Simulation summary

Formula  Symmetry  Functional  Shear modulus (VRH average) [GPa]  Hill-averaged Young's modulus [GPa]  Maximum phonon frequency at Γ (simulation cell) [cm⁻¹]  Mixing energy relative to Ga$_{4}$Sb$_{3}$Bi and Al$_{4}$Sb$_{3}$Bi in the Pmm2 structure [meV atom⁻¹]  Poisson's ratio from the Hill-averaged bulk and shear moduli  Longitudinal acoustic velocity (polycrystalline average) [km s⁻¹]
Al$_{3}$GaSb$_{3}$Bi  #25  PET-MAD-S 1.6 (machine-learned potential)  26.42  67.09  322.0  7.434  0.270  4.092